## GaSb (gallium antimonide), substitutional Sn impurity at the Sb site (Sn_Sb)
DD-RSH-CAM results
d_min(Sn–Ga), q = 0: 2.59 Å
off-center displacement of Sn (charge state 0): 0.00 Å